{"formula": "LuMo5", "sg": "P4/mmm", "case": "+1% axial strain along [100] at fixed cross-section", "xc": "hybrid DFT (HSE06)", "remark": "without LO-TO splitting", "highest optical phonon frequency at Γ [cm-1]": 276}
{"formula": "Ti2GeC", "sg": "R3m", "xc": "DFT (r2SCAN)", "remark": "without LO-TO splitting", "highest optical phonon frequency at Γ [cm-1]": 632}
{"formula": "Ta2Al3Si", "sg": "Fmmm", "xc": "DFT (PBEsol)", "remark": "without LO-TO splitting", "highest optical phonon frequency at Γ [cm-1]": 425}
{"formula": "InGa3Te3S", "sg": "P3m1", "xc": "rVV10", "remark": "without LO-TO splitting", "highest optical phonon frequency at Γ [cm-1]": 268}